Simulation summary

With HSE06, we obtain for a vacancy of Si next to interstitial H in Si2N2O (space group Cmc21) (remark: the host may rearrange around v_Si–H_i(+1); v_Si can rearrange into a lower defect) a binding energy of the complex for V_Si^× + H_i^• → (V_Si–H_i)^• (energy cost of separating the pair) of 2.18 eV. Calculations on the Heusler Ni2MnAl (100) surface (outermost layer 2 Ni, subsurface MnAl) with r2SCAN yield a work function Φ of 4.29 eV. With r2SCAN, we obtain for the (10-2) face of In2O(PO4) (space group P-1, No. 2) (outermost layer O, subsurface O and O) a vertical relaxation of surface oxygen (negative towards the centre of the slab) of -0.32 Å. With HSE06, we obtain for the (010) surface of Ba4P2O (space group Cmce) (ending in Ba over P, from the bulk band edges) a valence band maximum below the vacuum level of 3.36 eV. With r2SCAN, we obtain for the (100) surface of TmPO4 (space group I41/amd) (ending in O over TmPO2) a surface formation energy of 0.82 J/m². Calculations on interstitial Cu in α-quartz SiO2 (space group P3221) with PBE0 (remark: the host may rearrange around Cu_i(-1)) yield a (+1/-1) transition level above the valence band of 6.25 eV. With r2SCAN with HSE06 band edges, we obtain for a native Al interstitial (Al_i) in monoclinic GaAlO3 (remark: further charges may be stable) a photoluminescence linewidth at 300 K for recombination of a valence-band hole with the defect in charge state +1 of 0.77 eV. With r2SCAN with HSE06 band edges, we obtain for the Mg vacancy (V_Mg) in SrMg2N2 (space group P-3m1, No. 164) a ZPL position for electron capture by a center of charge -1 of 1.96 eV, a relaxation energy for electron capture in charge state -1 of 0.56 eV, a mean phonon energy ħω for electron capture at q = -1 of 47 meV, a lower-bound Huang-Rhys factor for capture of an electron by the defect with charge -1 of 11.8, a classical barrier for electron capture by multiphonon emission at a center of charge -1 of 0.88 eV and a luminescence band maximum for radiative capture of an electron by the defect with charge -1 of 1.40 eV. With r2SCAN, we obtain for the ThCr2Si2-type LaCo2P2 (103) surface (space group I4/mmm, No. 139) (outermost layer Co, subsurface P) an isotropic part of the surface stress tensor (positive for tension) of 0.9 N/m. Calculations on substitutional Zr on the Sc site (Zr_Sc) in Au3ScO6 (space group P-1, No. 2) (host decomposition products as atomic reservoirs) with r2SCAN with HSE06 band edges (remark: further charges may be stable) yield a formation energy (EF = Eg/2) of 0.74 eV. With r2SCAN, we obtain for the neutral Ru vacancy (V_Ru) in LaRu2Ge2 (space group I4/mmm, No. 139) (in the ruthenium-rich limit) an E_form of 1.54 eV. Calculations on the vacancy–Mg complex (V_N–Mg_B) in c-boron nitride with r2SCAN yield an energy of the lowest-lying structure found with net charge +2 and pair distance 2.99 Å, referenced to the closest pair of 1.96 eV. With HSE06, we obtain for the (10-2) surface of Na2BeGeO4 (space group P21/c) (ending in Na over O, from the bulk band edges) a valence band maximum below the vacuum level of 6.40 eV. With HSE06, we obtain for Sr2Bi2S5 (space group P-3m1, No. 164) a computed monolayer energy gap of 2.24 eV. With r2SCAN, we obtain for the monoclinic scandia (010) surface (outermost layer Sc2O3, subsurface Sc2O3, from the bulk band edges) an electron affinity (EA) of 1.31 eV. With DD-RSH-CAM, we obtain for Na at an interstitial site (Na_i) in InP (indium phosphide) a (+1/0) donor level below the conduction band of 0.00 eV.